DFT results

RPBE ΔSCF on r²SCAN+rVV10 geometries gives a surface Ru atom (bonded to 6 Al and 4 Ru, and to O and C of the adsorbate; 0.1 Å above the adsorbate-free surface's top heavy atom; one of 2 alike) beside reacted Cr(CO)6 (split into C5CrO5 (on Al and Ru) and CO (on Al and Ru)) on clean (110)-oriented RuAl surface (surface coverage 1.00 nm⁻²) (remark: its lab check passed, but had no case like this; other products may be lower) a Ru 3d5/2 binding energy shift relative to the substrate peak of 0.21 eV.